DFT results

At the LDA level, Ta5Cr2 (space group R-3m) shows a mean density of states in a window of roughly ±0.2 eV centred on EF of 1.080 states/eV per atom.
At the r2SCAN level, Pd5AuBi4 (space group Immm) (at 2 GPa) shows a mean density of states in a window of roughly ±0.2 eV centred on EF of 0.432 states/eV per atom.
At the HSE06 level, Al5AgTi4 (space group P4/mmm) shows a mean density of states in a window of roughly ±0.2 eV centred on EF of 0.398 states/eV per atom.
According to HSE06, Hg3GeS2Se2 (space group Cmmm) (on the lattice of Pb3GeS2Se2) has a mean density of states in a window of roughly ±0.2 eV centred on EF of 0.208 states/eV per atom.